| Compound | Space group | Case | Functional | Remark | Work function φ [eV] |
|---|---|---|---|---|---|
| YNi4Sb2 | P42/mnm | (100) surface, 3.7 Å film | optPBE-vdW | - | 4.5 |
| FeNi4Pt4 (100) | I4/mmm | film thickness 7.8 Å | r²SCAN | - | 4.7 |
| ordered Ga0.5Al0.5As (100) | Imm2 | film thickness 9.3 Å | GGA-PBEsol | - | 4.8 |
| Ni2Pt | - | (001)-oriented film, approximately 11 Å thick, with Co on the outermost Ni sites | GGA-PBEsol | - | 5.3 |
| Ba5Sr2Au2 | P-3m1 | (11-20) surface, 4.5 Å film | r²SCAN | - | 2.2 |
| AlMgNiRu (110) | F-43m | film thickness 8.4 Å | r2SCAN+rVV10 | - | 4.4 |
| Ir2RuW3 (101) | P4/mmm | film thickness 10.7 Å | HSE12s | - | 4.6 |
| Sc2SeSi (11-20) | R-3m | film thickness 11.3 Å | r²SCAN | - | 4.0 |
| InTi3 | - | (10-10)-oriented film, ca. 10 Å thick | DFT-LDA | doubtful: the cells may differ in a second way, such as a distortion that only some of them made, so their differences needn't come from the stated change | 4.4 |
| Ni3Cu7 | C2/m | (010) surface, 5.3 Å film | r²SCAN | - | 4.8 |
| Au2BiSn (11-20) | P-6m2 | film thickness 8.9 Å | GGA-PBEsol | - | 4.4 |
| Mg5Sn2 (110) | Ibam | film thickness 13.1 Å | GGA-PBEsol | - | 3.6 |
| CaPd2Sn | Pna21 | (100) surface, 3.7 Å film | r²SCAN | - | 3.3 |
| HfN2Y (11-20) | R-3m | film thickness 6.5 Å | r²SCAN | - | 3.1 |
| SnTe3 (110) | P4/mmm | film thickness 18.9 Å | r²SCAN | doubtful | 4.4 |
| ordered Hf0.5Ti0.5N (11-20) | P6_3/mmc | film thickness 6.1 Å | GGA-PBEsol | - | 3.5 |